Crystal & Space group & Case & Theory & Remark & Result \\
\hline
MgZn4Te5 & P3m1 & Au on Mg's site & r2SCAN+rVV10, against HSE06's band edges & - & acceptor level above the VBM 0.76 eV; min(E_T − E_V, E_C − E_T) for the deepest defect level 0.76 eV \\
SiTeS & P2_1/c, no. 14 & Bi_Si & r2SCAN+rVV10, against HSE06's band edges & - & acceptor level above the VBM 0.93 eV; min(E_T − E_V, E_C − E_T) for the deepest defect level 0.93 eV \\
InAlP2 & P-4m2, no. 115 & Be_In & a hydrogen-like model (on r2SCAN's band mass) & a hydrogen-like estimate & acceptor level above the VBM 0.06 eV; min(E_T − E_V, E_C − E_T) for the deepest defect level 0.06 eV \\
Ga4As3P & P-43m, no. 215 & Mn_Ga & r2SCAN, against HSE06's band edges & - & acceptor level above the VBM 0.18 eV; min(E_T − E_V, E_C − E_T) for the deepest defect level 0.18 eV \\
Cd4Te3Se & P-43m, no. 215 & Sb_Se & r2SCAN+rVV10, against HSE06's band edges & - & acceptor level above the VBM 0.57 eV; min(E_T − E_V, E_C − E_T) for the deepest defect level 0.57 eV \\
BeTe & F-43m, no. 216 & Sb_Te & r2SCAN, against HSE06's band edges & - & acceptor level above the VBM 0.69 eV; min(E_T − E_V, E_C − E_T) for the deepest defect level 0.69 eV \\
CdZn4Te5 & P3m1, no. 156 & Au_Cd & r2SCAN+rVV10, against HSE06's band edges & - & acceptor level above the VBM 0.69 eV; min(E_T − E_V, E_C − E_T) for the deepest defect level 0.69 eV; peak emission energy E_em of the defect 0.99 eV; classical capture barrier height in the configuration coordinate diagram 1.36 eV \\
CuAu-type InGaAs2 & - & Fe_In & r2SCAN+rVV10, against HSE06's band edges & - & acceptor level above the VBM 0.52 eV; min(E_T − E_V, E_C − E_T) for the deepest defect level 0.19 eV; peak emission energy E_em of the defect 0.45 eV; classical capture barrier height in the configuration coordinate diagram 0.79 eV \\
LuAl3C3 & P63/mmc & Mg on Lu's site & a hydrogen-like model (on r2SCAN's band mass) & a hydrogen-like estimate & acceptor level above the VBM 0.00 eV; min(E_T − E_V, E_C − E_T) for the deepest defect level 0.00 eV \\
delta-GaSe & - & Cd_Ga & a hydrogen-like model (on r2SCAN+rVV10's band mass) & a hydrogen-like estimate & acceptor level above the VBM 0.06 eV; min(E_T − E_V, E_C − E_T) for the deepest defect level 0.06 eV \\
La4Bi2O9 & P1, no. 1 & Mg_Bi & r2SCAN, against HSE06's band edges & - & acceptor level above the VBM 0.90 eV; min(E_T − E_V, E_C − E_T) for the deepest defect level 0.90 eV \\
K2NiF4-type Ca2GeO4 & I4/mmm & Al on Ge's site & r2SCAN, against HSE06's band edges & - & acceptor level above the VBM 1.13 eV; min(E_T − E_V, E_C − E_T) for the deepest defect level 1.13 eV \\
Sr2HfO4 & P4_2/ncm, no. 138 & Ho_Hf & r2SCAN, against HSE06's band edges & - & acceptor level above the VBM 1.21 eV; min(E_T − E_V, E_C − E_T) for the deepest defect level 1.21 eV; peak emission energy E_em of the defect 3.15 eV; classical capture barrier height in the configuration coordinate diagram 2.34 eV \\
GaAlSb2 & R3m, no. 160 & Ca_Ga & a hydrogen-like model (on r2SCAN's band mass) & a hydrogen-like estimate & acceptor level above the VBM 0.03 eV; min(E_T − E_V, E_C − E_T) for the deepest defect level 0.03 eV \\
BaSr3O4 & Pm-3m, no. 221 & Li_Sr & r2SCAN, against HSE06's band edges & - & acceptor level above the VBM 0.54 eV; min(E_T − E_V, E_C − E_T) for the deepest defect level 0.54 eV \\
C2S2F4 & Pbca, no. 61 & Ga_C & r2SCAN+rVV10, against HSE06's band edges & relaxed again to a volume 10% smaller than its try's & acceptor level above the VBM 2.35 eV; min(E_T − E_V, E_C − E_T) for the deepest defect level 2.20 eV; peak emission energy E_em of the defect 1.46 eV; classical capture barrier height in the configuration coordinate diagram 0.71 eV \\
monoclinic Ga2Se3 & - & C_Se & r2SCAN, against HSE06's band edges & - & acceptor level above the VBM 0.72 eV; min(E_T − E_V, E_C − E_T) for the deepest defect level 0.72 eV \\
SnGeTe2 & Pm, no. 6 & Sb_Te & a hydrogen-like model (on r2SCAN+rVV10's band mass) & a hydrogen-like estimate & acceptor level above the VBM 0.00 eV; min(E_T − E_V, E_C − E_T) for the deepest defect level 0.00 eV \\
Cu2ZnSnSe2S2 & Fmm2, no. 42 & F_i & a hydrogen-like model (on r2SCAN's band mass) & a hydrogen-like estimate & acceptor level above the VBM 0.04 eV; min(E_T − E_V, E_C − E_T) for the deepest defect level 0.04 eV \\
chalcopyrite CuBSe2 & I-42d, no. 122 & Si_Se & r2SCAN, against HSE06's band edges & - & acceptor level above the VBM 1.09 eV; min(E_T − E_V, E_C − E_T) for the deepest defect level 1.09 eV \\
Zn2SiO4 & R-3, no. 148 & Ga_Si & r2SCAN, against HSE06's band edges & - & acceptor level above the VBM 1.88 eV; min(E_T − E_V, E_C − E_T) for the deepest defect level 1.88 eV; peak emission energy E_em of the defect 1.95 eV; classical capture barrier height in the configuration coordinate diagram 0.95 eV \\
CuGaTeSe & I2_12_12_1, no. 24 & Pt_Cu & r2SCAN+rVV10, against HSE06's band edges & - & acceptor level above the VBM 0.77 eV; min(E_T − E_V, E_C − E_T) for the deepest defect level 0.45 eV; peak emission energy E_em of the defect 0.68 eV; classical capture barrier height in the configuration coordinate diagram 1.33 eV \\
Cu2GeO3 & Cc, no. 9 & In_Ge & r2SCAN, against HSE06's band edges & - & acceptor level above the VBM 0.24 eV; min(E_T − E_V, E_C − E_T) for the deepest defect level 0.24 eV; peak emission energy E_em of the defect 1.18 eV; classical capture barrier height in the configuration coordinate diagram 2.90 eV \\
MgHfN2 & I4_1/amd, no. 141 & Al_Hf & a hydrogen-like model (on r2SCAN's band mass) & a hydrogen-like estimate & acceptor level above the VBM 0.00 eV; min(E_T − E_V, E_C − E_T) for the deepest defect level 0.00 eV \\